{"compound": "Mo_Zn-doped MgZnO2 (Pmc21) at 6.25% site fraction, 1.3×10²¹ Mo/cm³", "system": "ordered alloy, periodic array of neutral dopants, at the undoped r2SCAN lattice, site symmetry 1, no spin-orbit coupling", "method": "TASK on r²SCAN geometries", "remark": "not checked against measurements; another form is close in energy, and other methods may prefer it", "computed centroid of the second-lowest majority-spin Mo-d-derived gap state relative to E_VBM [eV]": 2.31, "computed bottom of the second-lowest majority-spin Mo d level in the gap (above the valence band edge) [eV]": 2.30, "computed top of the second-lowest majority-spin Mo d level in the gap (above the valence band edge) [eV]": 2.32, "filling of the second-lowest spin-majority Mo d state in the bandgap [%]": 100, "share on Mo of the second-lowest majority-spin Mo d level in the gap [%]": 77}